At the DFT-PBEsol level, the (1 1 0) surface plane of orthorhombic SnSSe (Imma) (5.3 Å thick) shows an EA of 4.71 eV.
According to AM05, the (10-10) surface plane of wurtzite BP (5.5 Å thick) has an EA of 4.37 eV.